Computed values

compound  space group  case  theory  remark  εs  measured
Lu2AsPO8  I-4m2  -  DFT (PBEsol)  -  9.8  -
LaSe2  Immm  -  r2SCAN meta-GGA  -  15.0  -
Cs3KSe2  P-4m2  -  DFT (PBEsol)  -  7.1  -
PbZrO3  P21/m  -  DFT (PBEsol)  -  31.4  PbZrO3 (Pbam): static permittivity = 110 (ceramic, 293 K, at 1 MHz)
MgCdZn3S5  R3m  +2% biaxial strain in the (0001) plane, other dimensions held  r2SCAN meta-GGA  -  8.8  -
ScTl2InCl6  R3  +3% uniaxial strain along [1-100]  DFT (PBEsol)  -  15.1  -
Na2ZnGeSeS3  Cm  on the lattice of Na2ZnSnSeS3  r2SCAN meta-GGA  -  7.9  -
Ca4SrO5  I4/m  -  r2SCAN meta-GGA  -  16.2  -
CsGaNH  P3m1  -  r2SCAN meta-GGA  -  11.2  -
pyrite-type GeN2  -  +0.5% biaxial strain in the (001) plane  r2SCAN meta-GGA  -  15.0  -
Cs4AuCuAs2  C2/m  at 2 GPa  DFT (PBEsol)  doubtful  13.3  -
Ti2Pt2GeSi  P-4m2  -  DFT (PBEsol)  doubtful  23.5  -
ZnTe  F-43m  +3% shear strain between [001] and [110]  r2SCAN+D3(BJ)-ATM  -  10.3  unstrained ZnTe (cubic, F-43m): static permittivity = 10.4 (300 K)
Mg2Zn3Se4Te  Imm2  -  DFT (PBEsol)  doubtful  9.4  -
CsC2O2  C2/m  +1.2% uniaxial strain along [010]  DFT (PBEsol)  -  6.6  -
H4NF  P-43m  -  r2SCAN meta-GGA  -  7.7  -